crystal & space group & system & lab value & theory & remark & result \\
\hline
orthorhombic cyanogen (C$_2$N$_2$) & Pbca & - & - & RS-DDH & - & computed smallest direct gap 8.580 eV \\
orthorhombic CuCoNi$_4$Ru$_2$ & C222 & - & - & DFT-HSE06 & - & computed band gap 0.00 eV \\
cubic Co$_4$RuZr & F-43m & +1% biaxial strain parallel to (001) & - & DFT-PBEsol & - & density of states within about 0.2 eV of the Fermi level 1.123 states/eV per atom; spin polarisation near the Fermi level -58.18 %; largest spin moment on one atom 1.455 μB; energy relative to the unstrained cell 2.416 meV/atom; mean in-plane stress, positive in tension 3.212 GPa \\
monoclinic Mo$_4$Ta & C2/m & - & - & AM05 & - & density of states within about 0.2 eV of the Fermi level 0.518 states/eV per atom \\
orthorhombic Ga$_2$PtLa & Cmmm & - & - & PET-OMat-S (machine-learned potential) & - & volume 21.7 Å³ per atom \\
tetragonal GaMg$_2$CuTe$_4$ & I-42m & - & - & DFT-PBEsol & doubtful & mean electron effective mass 0.11 electron masses \\
tetragonal Ag$_6$TaMg & P4/mmm & - & - & BLYP & - & density of states within about 0.2 eV of the Fermi level 0.769 states/eV per atom \\
orthorhombic AuCaO$_2$ & Cmmm & - & - & DFT-PBEsol & - & bulk modulus 114 GPa \\
HfSn4S4Se6 & P3m1 & +1% biaxial strain in the (0001) plane & - & HSE06+D3(BJ) & - & onset of strong absorption (10 per μm) 2.449 eV; reflectance at 589 nm 29.55 %; refractive index at 589 nm 3.376; extinction coefficient at 589 nm 0.142; refractive index at 193 nm 2.543; extinction coefficient at 193 nm 2.315 \\
cubic silicon tetrabromide (SiBr$_4$) & I-43m & at 0.5 GPa & - & HSE06+D3 & - & computed band gap 5.42 eV \\
orthorhombic Al$_2$SiO$_5$ & Pnnm & at 8 GPa & Al2SiO5 (andalusite, Pnnm) at ambient pressure: band gap = 9.2 eV (300 K, normal-incidence specular reflectance) & DFT-r2SCAN & - & computed smallest direct gap 5.836 eV \\
CdAuF5 & P-1 & - & - & DFT-r2SCAN & - & computed band gap 2.51 eV \\